[r2SCAN+SOC] Sr2IrTaO6 (strontium iridium tantalum oxide) [C2/m], p-type conduction: peak thermoelectric power factor per relaxation time at room temperature = 20 ×10¹⁰ W/(m K² s), peak thermoelectric power factor per relaxation time at 600 K = 33 ×10¹⁰ W/(m K² s), peak thermoelectric power factor per relaxation time at 900 K = 38 ×10¹⁰ W/(m K² s)